Simulation summary

| formula | space group | system | lab value | theory | remark | result |
|---|---|---|---|---|---|---|
| bcc sodium | - | - | - | WC | - | density of states within about 0.2 eV of the Fermi level 0.468 states/eV per atom; mean Fermi velocity 10.58 10⁵ m/s |
| PbNbS2 | P6_3/mmc, No. 194 | - | - | r²SCAN | - | volume 22 Å³ per atom |
| Si5Ge7P16 | P1, No. 1 | - | - | PET-OMAD-S (machine-learned potential) | - | bulk modulus 50 GPa |
| tungsten triselenide (WSe3) | P4/mbm, No. 127 | +0.75% biaxial strain parallel to (001) | - | GFN1-xTB (tight binding) | doubtful: it relaxed to a cell whose proportions differ from the given one's by over 8% | volume 33 Å³ per atom |
| GaIn5P6 | P-4m2, No. 115 | - | - | vdW-DF-cx | - | volume 25 Å³ per atom |
| yttrium orthoaluminate (YAlO3) | R32, No. 155 | -2% strain applied along the [0001] axis | - | LDA | doubtful | hole mass (harmonic mean over directions) 1.715 m_e |
| LuRbSbI | R3m, No. 160 | at p = 4 GPa | - | GGA-PBE | - | hole mass (harmonic mean over directions) 0.595 m_e |
| SmB5P | P4mm, No. 99 | +2.4% strain applied along the [001] axis | - | GGA-PBE | - | mean transverse strain -0.391 % |
| Pt2Ni2GeSi3 | Pm | +0.5% uniaxial strain along [010] | - | GGA-PBEsol | - | lattice constant a 5.375 Å; lattice constant b 3.492 Å; lattice constant c 5.834 Å; density 10.07 g/cm³; mean distance to the nearest neighbour 2.327 Å; shortest distance from Ge to its first shell of neighbours 2.347 Å |
| Ni3PdGe2Si2 | Pm, No. 6 | - | - | GGA-PBEsol | - | lattice constant a 5.294 Å; lattice constant b 3.442 Å; lattice constant c 5.790 Å; density 7.616 g/cm³; mean distance to the nearest neighbour 2.323 Å; β of the conventional cell 90.50 ° |
| SnHfSi2O8 | Imm2 | - | - | r²SCAN | - | mean electron mass 0.36 electron masses |
| TiHf2O6 | Immm, No. 71 | - | - | GGA-PBE | - | energy of formation -3.2 eV per atom |
| lithium nickel oxide (LiNiO2) | P4/mmm, No. 123 | - | - | LDA+U | - | density of states within about 0.2 eV of the Fermi level 0.406 states/eV per atom; mean Fermi velocity 4.139 10⁵ m/s |
| silica (SiO2) | P6_322, No. 182 | -1.5% biaxial strain parallel to (11-20) | unstrained SiO2 (tridymite, hexagonal P6322): a = 5.05, c = 8.25 Å (high-temperature form, exists 350-465 C) | GGA-PBE | - | lattice constant c 8.499 Å |
| GeSiO4 | P-6m2, No. 187 | at p = 8 GPa | - | PET-OMAD-S (machine-learned potential) | - | volume 18 Å³ per atom |
| BaPbTi2O6 | Fm-3m | - | - | GGA-PBEsol | - | density 7.206 g/cm³; mean distance to the nearest neighbour 2.140 Å; lattice constant a 7.907 Å; mean distance from the Pb site to its 12 nearest neighbours 2.796 Å |
| AlIn7P7As | Pm, No. 6 | +1.5% biaxial strain parallel to (001) | - | HSE06@PBE | - | computed smallest direct gap 1.185 eV |
| Na4AsF | R-3m, No. 166 | - | - | GGA-PBE | doubtful: so small a gap may close between the k-points | computed band gap 0.0 eV |
| MoSnSe4 | P3m1, No. 156 | - | - | rev-vdW-DF2 | - | lattice constant a 3.628 Å; lattice constant c 12.32 Å; density 6.274 g/cm³; mean distance to the nearest neighbour 2.642 Å |
| YSc2N3 | P-3m1, No. 164 | - | - | GGA-PBEsol | - | density of states within about 0.2 eV of the Fermi level 0.028 states/eV per atom |
| rhenium (Re) | P6_3/mmc, No. 194 | +2% strain applied along the [0001] axis | - | GGA-PBE | - | volume 15 Å³ per atom |
| tantalum arsenide (TaAs) | P6_3mc, No. 186 | - | - | SevenNet-l3i5 (machine-learned potential) | - | elastic Debye temperature 221.5 K |
| Ga2InP3 | I-4m2, No. 119 | -2.4% strain applied along the [100] axis | - | GGA-PBEsol | without LO-TO splitting | top optical phonon 364 cm⁻¹ |
| GaInAl2O6 | R3, No. 146 | - | - | SevenNet-0+D3(BJ) (machine-learned potential) | - | volume 10 Å³ per atom |